Calculated properties

Si27C18O45H54 supercell representing low-k OSG (SiCOH) with 2 terminal methyls per 3 Si, reaction Si-CH3 + HBr → Si-Br + CH4 of one molecule with one Si-CH3 bond, at one 1.83 Å bond picked as typical, with the attacked Si bonded to 3 O and 1 C, and the leaving C to 3 H and 1 Si at angles of 109°, 110° and 113° to the bond by r²SCAN+rVV10 (remark: this method missed its lab check on reaction energies; the glass is a bond-switching model) -> free energy of reaction (each gas at 1 bar, with the by-product removed to the gas, 25 °C) -0.79 eV, free energy of reaction (each gas at 1 bar, with the by-product removed to the gas, 400 °C) -0.71 eV, free energy of reaction (each gas at 1 bar, with the by-product removed to the gas, 900 °C) -0.58 eV
silicon-rich hydrogenated amorphous silicon nitride (SiN:H) with 13% H (modelled as Si52N56H16), reaction Si-H + HF → Si-F + H2 of one molecule with one Si-H bond, at one 1.48 Å bond picked as typical, with the attacked Si bonded to 1 H and 3 N, and the leaving H to 1 Si by r²SCAN+rVV10 (remark: this method missed its lab check on reaction energies; the glass is a bond-switching model) -> free energy of reaction (each gas at 1 bar, with the by-product removed to the gas, 25 °C) -1.55 eV, free energy of reaction (each gas at 1 bar, with the by-product removed to the gas, 400 °C) -1.47 eV, free energy of reaction (each gas at 1 bar, with the by-product removed to the gas, 900 °C) -1.39 eV
organosilicate glass (SiCOH) with one methyl group to each Si (modelled as Si22C22O33H66), reaction Si-O + H2 → Si-H + H-O of one molecule with one Si-O bond, at one 1.63 Å bond picked as typical, with the attacked Si bonded to 3 O and 1 C, and the leaving O to 2 Si at an angle of 148° to the bond by r²SCAN+rVV10 (remark: this method missed its lab check on reaction energies; the glass is a bond-switching model) -> free energy of reaction (each gas at 1 bar, 25 °C) 1.82 eV, free energy of reaction (each gas at 1 bar, 400 °C) 2.29 eV, free energy of reaction (each gas at 1 bar, 900 °C) 2.91 eV
Hf2Si2O5N2 glass, reaction Si-O + HF → Si-F + H-O of one molecule with one Si-O bond, at one 1.6 Å bond picked for a low transition state, with the attacked Si bonded to 3 O and 1 N, and the leaving O to 1 Si and 1 Hf at an angle of 137° to the bond by r²SCAN+rVV10 (remark: this method missed its lab check on reaction energies; a learned potential made the glass; other bonds change too; the search is unsure in glasses with a metal; the attacked bond doesn't fully break) -> free energy of reaction (each gas at 1 bar, 25 °C) -0.36 eV, free energy of reaction (each gas at 1 bar, 400 °C) 0.21 eV, free energy of reaction (each gas at 1 bar, 900 °C) 0.95 eV
amorphous SiOCN with 11 at.% H (Si40O40N18C10H14 model), reaction Si-C + HF → Si-F + H-C of one molecule with one Si-C bond, at one 1.98 Å bond picked for a low product, with the attacked Si bonded to 3 O and 1 C, and the leaving C to 2 H and 2 Si at angles of 101°, 102° and 140° to the bond by r²SCAN+rVV10 (remark: this method missed its lab check on reaction energies; the glass is a bond-switching model) -> free energy of reaction (each gas at 1 bar, 25 °C) -3.03 eV, free energy of reaction (each gas at 1 bar, 400 °C) -2.50 eV, free energy of reaction (each gas at 1 bar, 900 °C) -1.81 eV
amorphous carbon-doped silicon oxide (SiCOH) with a methyl/Si molar ratio of one third (represented by Si30C10O55H30), reaction Si-O + H2 → Si-H + H-O of one molecule with one Si-O bond, at one 1.62 Å bond picked for a low transition state, with the attacked Si bonded to 4 O, and the leaving O to 2 Si at an angle of 122° to the bond by r²SCAN+rVV10 (remark: this method missed its lab check on reaction energies; the glass is a bond-switching model) -> free energy of reaction (each gas at 1 bar, 25 °C) 1.45 eV, free energy of reaction (each gas at 1 bar, 400 °C) 1.91 eV, free energy of reaction (each gas at 1 bar, 900 °C) 2.53 eV
Ta2O5 glass, reaction Ta-O + H2O → Ta-OH + H-O of one molecule with one Ta-O bond, at one 1.85 Å bond picked for a low transition state, with the attacked Ta bonded to 5 O, and the leaving O to 2 Ta at an angle of 134° to the bond by r²SCAN+rVV10 (remark: this method missed its lab check on reaction energies; a learned potential made the glass; other bonds change too; the search is unsure in glasses with a metal; the attacked bond doesn't fully break) -> free energy of reaction (each gas at 1 bar, 25 °C) -0.33 eV, free energy of reaction (each gas at 1 bar, 400 °C) 0.31 eV, free energy of reaction (each gas at 1 bar, 900 °C) 1.12 eV
amorphous Zr2Al2O7, reaction Zr-O + HF → Zr-F + H-O of one molecule with one Zr-O bond, at one 2.28 Å bond picked as typical, with the attacked Zr bonded to 8 O, and the leaving O to 2 Al and 2 Zr at angles of 99°, 102° and 135° to the bond by r²SCAN+rVV10 (remark: this method missed its lab check on reaction energies; a learned potential made the glass; other bonds change too; the search is unsure in glasses with a metal; the molecule falls apart with no barrier; the attacked bond doesn't fully break) -> free energy of reaction (each gas at 1 bar, 25 °C) 0.94 eV, free energy of reaction (each gas at 1 bar, 400 °C) 1.56 eV, free energy of reaction (each gas at 1 bar, 900 °C) 2.35 eV
phosphosilicate glass with one P to eight Si (modelled as Si32P4O74), reaction Si-O + HBr → Si-Br + H-O of one molecule with one Si-O bond, at one 1.62 Å bond picked as typical, with the attacked Si bonded to 4 O, and the leaving O to 2 Si at an angle of 148° to the bond by r²SCAN+rVV10 (remark: this method missed its lab check on reaction energies; the glass is a bond-switching model) -> free energy of reaction (each gas at 1 bar, 25 °C) 1.81 eV, free energy of reaction (each gas at 1 bar, 400 °C) 2.39 eV, free energy of reaction (each gas at 1 bar, 900 °C) 3.13 eV
a-SiC:H with 42 at.% H (modeled as Si40C44H60), reaction Si-CH3 + HCl → Si-Cl + CH4 of one molecule with one Si-CH3 bond, at one 1.87 Å bond picked for a low transition state, with the attacked Si bonded to 1 H and 3 C, and the leaving C to 3 H and 1 Si at angles of 107°, 112° and 114° to the bond by r²SCAN+rVV10 (remark: this method missed its lab check on reaction energies; the glass is a bond-switching model) -> free energy of reaction (each gas at 1 bar, with the by-product removed to the gas, 25 °C) -1.13 eV, free energy of reaction (each gas at 1 bar, with the by-product removed to the gas, 400 °C) -1.09 eV, free energy of reaction (each gas at 1 bar, with the by-product removed to the gas, 900 °C) -1.01 eV
HfO2 glass, reaction Hf-O + HF → Hf-F + H-O of one molecule with one Hf-O bond, at one 2.25 Å bond picked as typical, with the attacked Hf bonded to 7 O, and the leaving O to 4 Hf at angles of 94°, 102° and 125° to the bond by r²SCAN+rVV10 (remark: this method missed its lab check on reaction energies; a learned potential made the glass; other bonds change too; the search is unsure in glasses with a metal; the molecule splits at another bond first) -> free energy of reaction (each gas at 1 bar, 25 °C) 0.12 eV, free energy of reaction (each gas at 1 bar, 400 °C) 0.71 eV, free energy of reaction (each gas at 1 bar, 900 °C) 1.48 eV
amorphous In2O3, reaction In-O + HF → In-F + H-O of one molecule with one In-O bond, at one 2.05 Å bond picked for a low product, with the attacked In bonded to 5 O, and the leaving O to 3 In at angles of 100° and 141° to the bond by r²SCAN+rVV10 (remark: this method missed its lab check on reaction energies; a learned potential made the glass; other bonds change too; the search is unsure in glasses with a metal; the molecule falls apart with no barrier; the attacked bond doesn't fully break) -> free energy of reaction (each gas at 1 bar, 25 °C) -0.94 eV, free energy of reaction (each gas at 1 bar, 400 °C) -0.33 eV, free energy of reaction (each gas at 1 bar, 900 °C) 0.45 eV
non-crystalline silicon oxycarbide containing 9 atom % C but no H (simulation cell Si42C10O64), reaction Si-C + HF → Si-F + H-C of one molecule with one Si-C bond, at one 2.05 Å bond picked for a low transition state, with the attacked Si bonded to 2 O and 2 C, and the leaving C to 4 Si at angles of 100°, 101° and 113° to the bond by r²SCAN+rVV10 (remark: this method missed its lab check on reaction energies; the glass is a bond-switching model) -> free energy of reaction (each gas at 1 bar, 25 °C) -0.94 eV, free energy of reaction (each gas at 1 bar, 400 °C) -0.33 eV, free energy of reaction (each gas at 1 bar, 900 °C) 0.48 eV
MgSiO3 glass, reaction Si-O + H2O → Si-OH + H-O of one molecule with one Si-O bond, at one 1.61 Å bond picked as typical, with the attacked Si bonded to 4 O, and the leaving O to 1 Si and 3 Mg at angles of 82°, 99° and 113° to the bond by r²SCAN+rVV10 (remark: this method missed its lab check on reaction energies; a learned potential made the glass; other bonds change too; the search is unsure in glasses with a metal; the attacked bond doesn't fully break) -> free energy of reaction (each gas at 1 bar, 25 °C) 1.49 eV, free energy of reaction (each gas at 1 bar, 400 °C) 2.13 eV, free energy of reaction (each gas at 1 bar, 900 °C) 2.95 eV
amorphous SiCN:H with a hydrogen content of 39 at.% (simulation cell Si36N22C28H54), reaction Si-N + HCl → Si-Cl + H-N of one molecule with one Si-N bond, at one 1.79 Å bond picked for a low product and as typical, with the attacked Si bonded to 4 N, and the leaving N to 3 Si at angles of 112° and 127° to the bond by r²SCAN+rVV10 (remark: this method missed its lab check on reaction energies; the glass is a bond-switching model) -> free energy of reaction (each gas at 1 bar, 25 °C) -1.10 eV, free energy of reaction (each gas at 1 bar, 400 °C) -0.52 eV, free energy of reaction (each gas at 1 bar, 900 °C) 0.23 eV
amorphous Si36F8O68 representing fluorosilicate glass (SiOF) with 7 at.% F, reaction Si-O + H2 → Si-H + H-O of one molecule with one Si-O bond, at one 1.62 Å bond picked as typical, with the attacked Si bonded to 4 O, and the leaving O to 2 Si at an angle of 128° to the bond by r²SCAN+rVV10 (remark: this method missed its lab check on reaction energies; the glass is a bond-switching model) -> free energy of reaction (each gas at 1 bar, 25 °C) 1.78 eV, free energy of reaction (each gas at 1 bar, 400 °C) 2.24 eV, free energy of reaction (each gas at 1 bar, 900 °C) 2.86 eV
a-SiOₓ (x = 1.5, Si44O66 model), reaction Si-Si + HF → Si-F + H-Si of one molecule with one Si-Si bond, at one 2.37 Å bond picked for a low product, with the attacked Si bonded to 3 O and 1 Si, and the leaving Si to 2 O and 2 Si at angles of 99°, 109° and 117° to the bond by r²SCAN+rVV10 (remark: this method missed its lab check on reaction energies; the glass is a bond-switching model) -> free energy of reaction (each gas at 1 bar, 25 °C) -1.48 eV, free energy of reaction (each gas at 1 bar, 400 °C) -0.88 eV, free energy of reaction (each gas at 1 bar, 900 °C) -0.11 eV
amorphous SiO2 with one OH group to six Si (modelled as Si36O75H6), reaction Si-OH + HCl → Si-Cl + H2O of one molecule with one Si-OH bond, at one 1.62 Å bond picked as typical, with the attacked Si bonded to 4 O, and the leaving O to 1 H and 1 Si at an angle of 115° to the bond by r²SCAN+rVV10 (remark: this method missed its lab check on reaction energies; the glass is a bond-switching model) -> free energy of reaction (each gas at 1 bar, with the by-product removed to the gas, 25 °C) 0.34 eV, free energy of reaction (each gas at 1 bar, with the by-product removed to the gas, 400 °C) 0.31 eV, free energy of reaction (each gas at 1 bar, with the by-product removed to the gas, 900 °C) 0.28 eV
AlN glass, reaction Al-N + H2O → Al-OH + H-N of one molecule with one Al-N bond, at one 1.86 Å bond picked for a low product, with the attacked Al bonded to 4 N, and the leaving N to 4 Al at angles of 94°, 101° and 139° to the bond by r²SCAN+rVV10 (remark: this method missed its lab check on reaction energies; a learned potential made the glass; other bonds change too; the search is unsure in glasses with a metal; the molecule falls apart with no barrier; the attacked bond doesn't fully break) -> free energy of reaction (each gas at 1 bar, 25 °C) -1.69 eV, free energy of reaction (each gas at 1 bar, 400 °C) -1.00 eV, free energy of reaction (each gas at 1 bar, 900 °C) -0.10 eV
a-SiOₓ (x = 1.75, Si40O70 model), reaction Si-O + NH3 → Si-NH2 + H-O of one molecule with one Si-O bond, at one 1.63 Å bond picked as typical, with the attacked Si bonded to 3 O and 1 Si, and the leaving O to 2 Si at an angle of 144° to the bond by r²SCAN+rVV10 (remark: this method missed its lab check on reaction energies; the glass is a bond-switching model; other bonds change too) -> free energy of reaction (each gas at 1 bar, 25 °C) 1.75 eV, free energy of reaction (each gas at 1 bar, 400 °C) 2.38 eV, free energy of reaction (each gas at 1 bar, 900 °C) 3.18 eV
SiO2 glass, reaction Si-O + NH3 → Si-NH2 + H-O of one molecule with one Si-O bond, at one 1.63 Å bond picked as typical, with the attacked Si bonded to 4 O, and the leaving O to 2 Si at an angle of 125° to the bond by r²SCAN+rVV10 (remark: this method missed its lab check on reaction energies; a learned potential made the glass; other bonds change too) -> free energy of reaction (each gas at 1 bar, 25 °C) 1.50 eV, free energy of reaction (each gas at 1 bar, 400 °C) 2.14 eV, free energy of reaction (each gas at 1 bar, 900 °C) 2.94 eV
amorphous SiBCN with 8% H (modelled as Si28B24N54C8H10), reaction Si-N + H2O → Si-OH + H-N of one molecule with one Si-N bond, at one 1.74 Å bond picked as typical, with the attacked Si bonded to 4 N, and the leaving N to 1 B and 2 Si at angles of 116° and 121° to the bond by r²SCAN+rVV10 (remark: this method missed its lab check on reaction energies; the glass is a bond-switching model; other bonds change too; this glass's gap and easiest reactions may be those of defects; the attacked bond doesn't fully break) -> free energy of reaction (each gas at 1 bar, 25 °C) 1.24 eV, free energy of reaction (each gas at 1 bar, 400 °C) 1.89 eV, free energy of reaction (each gas at 1 bar, 900 °C) 2.73 eV
GeS2 glass, reaction Ge-S + H2O → Ge-OH + H-S of one molecule with one Ge-S bond, at one 2.22 Å bond picked as typical, with the attacked Ge bonded to 4 S, and the leaving S to 2 Ge at an angle of 100° to the bond by r²SCAN+rVV10 (remark: this method missed its lab check on reaction energies; a learned potential made the glass) -> free energy of reaction (each gas at 1 bar, 25 °C) 0.98 eV, free energy of reaction (each gas at 1 bar, 400 °C) 1.60 eV, free energy of reaction (each gas at 1 bar, 900 °C) 2.37 eV
As2Se3 glass, reaction As-As + H2O → As-OH + H-As of one molecule with one As-As bond, at one 2.55 Å bond picked as typical, with the attacked As bonded to 2 Se and 1 As, and the leaving As to 2 Se and 1 As at angles of 101° and 103° to the bond by r²SCAN+rVV10 (remark: this method missed its lab check on reaction energies; a learned potential made the glass; the attacked bond doesn't fully break) -> free energy of reaction (each gas at 1 bar, 25 °C) 1.51 eV, free energy of reaction (each gas at 1 bar, 400 °C) 2.09 eV, free energy of reaction (each gas at 1 bar, 900 °C) 2.80 eV